DFT results

Compound; Symmetry; Method; Result
monoclinic Mo4NbTa2W2; C2/m, No. 12; DFT (r2SCAN); "shear modulus 113 GPa; Young's modulus 297 GPa; Poisson ratio 0.31; density 13.6 g/cm³; hydrostatic bulk modulus 257 GPa; universal anisotropy index 0.21"
rhombohedral Bi3SiTe4Y8; R-3m, No. 166; r2SCAN+rVV10; "permittivity at 633 nm (ε1) 9.7; permittivity at 633 nm (ε2) 8.7"